HSE12 gives AlCoRu in Cmcm, no. 63 (-1.6% biaxial strain in the (001) plane) a density of states within about 0.2 eV of the Fermi energy of 0.250 states/eV per atom, a spin polarisation in the vicinity of the Fermi level of -7.19 %, a largest single-site spin moment (m_max) of 2.300 μ_B, a strain energy per atom of 8.339 meV/atom and an average in-plane stress (tensile positive) of -6.575 GPa. HSE03 gives Bi2Ag5Cs in P3m1, no. 156 a density of states within about 0.2 eV of the Fermi energy of 0.264 states/eV per atom. PBEsol predicts that TiAl3-type Ni3Ta (+1.2% biaxial strain in the (100) plane) has a density of states within about 0.2 eV of the Fermi energy of 0.377 states/eV per atom, an average vF of 4.357 10⁵ m/s, a strain energy per atom of 2.992 meV/atom and an average in-plane stress (tensile positive) of 3.265 GPa. HISS gives Cu2LiAu in P4/mmm, no. 123 a density of states within about 0.2 eV of the Fermi energy of 0.228 states/eV per atom, an average vF of 10.81 10⁵ m/s, a GH of 35.91 GPa, an E_Hill of 95.46 GPa, a C11 of 115.6 GPa and a C12 of 72.29 GPa. HSE06 predicts that Ga2AuLa3 in P4/mmm, no. 123 (-2.25% biaxial strain in the (001) plane) has a density of states within about 0.2 eV of the Fermi energy of 0.670 states/eV per atom, a strain energy per atom of 3.054 meV/atom and an average in-plane stress (tensile positive) of -0.842 GPa. HSE06 gives InNi3 in P63/mmc, no. 194 (+4.5% biaxial strain in the (11-20) plane) a density of states within about 0.2 eV of the Fermi energy of 0.262 states/eV per atom, a spin polarisation in the vicinity of the Fermi level of -11.55 % and a largest single-site spin moment (m_max) of 0.802 μ_B. PBEsol predicts that WVNb in P4/nmm, no. 129 has a density of states within about 0.2 eV of the Fermi energy of 1.080 states/eV per atom, a GH of 51.35 GPa, an E_Hill of 143.1 GPa, a C11 of 345.1 GPa, a C12 of 171.9 GPa and a C13 of 163.4 GPa. PBEsol gives Cu3Hg2S3Te2 in R3m, no. 160 a density of states within about 0.2 eV of the Fermi energy of 0.582 states/eV per atom. PBEsol predicts that InIr2Ti in I4/mmm, no. 139 has a density of states within about 0.2 eV of the Fermi energy of 0.287 states/eV per atom, an average vF of 6.988 10⁵ m/s, a GH of 100.5 GPa, an E_Hill of 263.6 GPa, a C11 of 321.4 GPa and a C12 of 179.1 GPa. r2SCAN gives CoCd4 in I4/m, no. 87 a density of states within about 0.2 eV of the Fermi energy of 0.368 states/eV per atom. optB88-vdW predicts that ordered ScZn2Al0.5Ga1.5 in C222, no. 21 has a density of states within about 0.2 eV of the Fermi energy of 0.260 states/eV per atom. vdW-DF3-opt1 gives RhRu2 in P-6m2, no. 187 a density of states within about 0.2 eV of the Fermi energy of 0.951 states/eV per atom. HSEsol predicts that CoV3Hf2 in R-3m, no. 166 (+2% uniaxial strain along [11-20]) has a density of states within about 0.2 eV of the Fermi energy of 0.312 states/eV per atom, a strain energy per atom of 3.094 meV/atom and an axial stress under uniaxial loading (tensile positive) of 3.523 GPa. rMS-RPBEl gives IrMoWTi in F-43m, no. 216 a density of states within about 0.2 eV of the Fermi energy of 0.711 states/eV per atom and an average vF of 3.693 10⁵ m/s. rMGGAC predicts that RhNb4 in R-3m, no. 166 has a density of states within about 0.2 eV of the Fermi energy of 0.789 states/eV per atom. LDA predicts that CoFe2 in P-3m1, no. 164 has a density of states within about 0.2 eV of the Fermi energy of 0.845 states/eV per atom, a spin polarisation in the vicinity of the Fermi level of -12.37 % and a largest single-site spin moment (m_max) of 2.494 μ_B. HSE06 predicts that Mn2LuSb2 in P-3m1, no. 164 has a density of states within about 0.2 eV of the Fermi energy of 0.413 states/eV per atom and a largest single-site spin moment (m_max) of 4.341 μ_B. r2SCAN gives rock-salt titanium nitride (+1% biaxial strain in the (001) plane) a density of states within about 0.2 eV of the Fermi energy of 0.415 states/eV per atom, an average vF of 7.154 10⁵ m/s, a direction-averaged ωp of 7.741 eV, an unscreened plasma energy in the basal plane of 7.691 eV, an intraband plasma frequency ωp (E ∥ c) of 7.838 eV and a ρ0λ averaged over transport directions of 6.096 10⁻¹⁶ Ω m². In the lab, unstrained TiN (Fm-3m) shows a plasma energy of 7 eV. PBEsol gives CdPdPt in C2/m, no. 12 (on the lattice of PtPdIn) a density of states within about 0.2 eV of the Fermi energy of 0.587 states/eV per atom. optB86b-vdW gives PdCoSi2 in Pmc21, no. 26 a density of states within about 0.2 eV of the Fermi energy of 0.288 states/eV per atom. rSCAN predicts that VNi6Bi in P4/mmm (-3% biaxial strain in the (001) plane) has a density of states within about 0.2 eV of the Fermi energy of 0.716 states/eV per atom. HSEsol+SOC predicts that PtSi (platinum silicide) in P4/nmm, no. 129 has a density of states within about 0.2 eV of the Fermi energy of 0.092 states/eV per atom. r2SCAN predicts that Sc2Pt3Zn in P-3m1 has a density of states within about 0.2 eV of the Fermi energy of 0.489 states/eV per atom, a direction-averaged ωp of 6.222 eV, an unscreened plasma energy in the basal plane of 6.298 eV, an intraband plasma frequency ωp (E ∥ c) of 6.066 eV, a ρ0λ averaged over transport directions of 9.649 10⁻¹⁶ Ω m² and a product of resistivity and electron mean free path in the ab plane of 9.363 10⁻¹⁶ Ω m². r2SCAN predicts that HfGe2 (hafnium digermanide) in P6222, no. 180 has a density of states within about 0.2 eV of the Fermi energy of 0.340 states/eV per atom. PBEsol gives Si2CGe in P-4m2, no. 115 (-1.5% uniaxial strain along [100]) a density of states within about 0.2 eV of the Fermi energy of 0.148 states/eV per atom, a strain energy per atom of 0.990 meV/atom and an axial stress under uniaxial loading (tensile positive) of -1.261 GPa. TM gives NiRu in R-3m, no. 166 a density of states within about 0.2 eV of the Fermi energy of 1.276 states/eV per atom and an average vF of 3.792 10⁵ m/s. AM05 gives CdSe in Fm-3m (+2.4% biaxial strain in the (110) plane, other dimensions held) a density of states within about 0.2 eV of the Fermi energy of 0.320 states/eV per atom, an average vF of 3.914 10⁵ m/s, a strain energy per atom of 10.46 meV/atom and an average in-plane stress (tensile positive) of 3.241 GPa. LDA gives Sn2CuNi3 in P6/mmm, no. 191 a density of states within about 0.2 eV of the Fermi energy of 0.518 states/eV per atom. AM05 gives Hf2S (dihafnium sulfide) in P63/mmc, no. 194 a density of states within about 0.2 eV of the Fermi energy of 0.456 states/eV per atom. optB88-vdW predicts that Ni2B in I4/mcm has a density of states within about 0.2 eV of the Fermi energy of 0.606 states/eV per atom. HSE06 predicts that Mo3As in Pm-3n (remark: doubtful) has a density of states within about 0.2 eV of the Fermi energy of 0.438 states/eV per atom. PBEsol predicts that Ti6O in P-31m, no. 162 (+2% uniaxial strain along [11-20], other dimensions held) has a density of states within about 0.2 eV of the Fermi energy of 0.780 states/eV per atom, a strain energy per atom of 4.139 meV/atom and an axial stress under uniaxial loading (tensile positive) of 4.371 GPa.